Simulation summary

When a Fe_Sc center in GaScO₃ [P6₃cm, hexagonal] is calculated with derived from HSE06, and from the study of a defect (r²SCAN, against HSE06's band edges), the distance of Fe's acceptor level from the nearer band edge is 1.19 eV.